DFT results

[PBE] ordered Si₂.₅Ge₀.₅C₂ (Cm, No. 8), +2.25% shear strain between [100] and [010]: average DOS within approximately ±0.2 eV of the Fermi level = 0.115 states/eV per atom, total energy per atom referenced to zero strain = 1.559 meV atom⁻¹, shear stress = 1.810 GPa
[PW91] MnHfSr₂O₆ (P4/mmm, No. 123) (remark: not the ground state; doubtful): average DOS within approximately ±0.2 eV of the Fermi level = 0.147 states/eV per atom, spin polarization near E_F = 74.75 %
[PBE] Ag2In4Sn (I4mm), +2.4% biaxial strain in the (100) plane, other dimensions held: average DOS within approximately ±0.2 eV of the Fermi level = 0.453 states/eV per atom
[PBEsol] Nb2VN3 (P-6m2), at 4 GPa: average DOS within approximately ±0.2 eV of the Fermi level = 0.145 states/eV per atom
[LDA] MoCrN₂ (P3̄m1, No. 164): average DOS within approximately ±0.2 eV of the Fermi level = 0.649 states/eV per atom, mean Fermi velocity ⟨v_F⟩ = 4.512 10⁵ m/s
[PBE] PdCo₂Fe (P4mm, No. 99): average DOS within approximately ±0.2 eV of the Fermi level = 0.864 states/eV per atom, mean Fermi velocity ⟨v_F⟩ = 3.345 10⁵ m/s, spin polarization near E_F = -62.34 %, maximum local spin moment = 2.804 μB
[LDA] AgMn (R3̄m, No. 166) (remark: not the ground state): average DOS within approximately ±0.2 eV of the Fermi level = 0.989 states/eV per atom, mean Fermi velocity ⟨v_F⟩ = 3.397 10⁵ m/s, spin polarization near E_F = -58.58 %, maximum local spin moment = 3.412 μB
[PBE] Sc₂PBr₂Cl (Pmmm, No. 47): average DOS within approximately ±0.2 eV of the Fermi level = 0.336 states/eV per atom
[RPBE] L10 ZnPd: average DOS within approximately ±0.2 eV of the Fermi level = 0.227 states/eV per atom, mean Fermi velocity ⟨v_F⟩ = 11.02 10⁵ m/s, Hill-averaged shear modulus G_H = 47.21 GPa, E_Hill = 126.1 GPa, elastic stiffness coefficient c11 = 197.1 GPa, elastic stiffness coefficient c12 = 77.07 GPa
[PBE] Cs3NbAl2Ge3 (P-62m): average DOS within approximately ±0.2 eV of the Fermi level = 0.902 states/eV per atom
[rev-vdW-DF2] RuMgAs₂ (R3m, No. 160): average DOS within approximately ±0.2 eV of the Fermi level = 0.910 states/eV per atom, mean Fermi velocity ⟨v_F⟩ = 3.334 10⁵ m/s
[r2SCAN] Si3GeSn2 (Imm2) (remark: doubtful): average DOS within approximately ±0.2 eV of the Fermi level = 0.036 states/eV per atom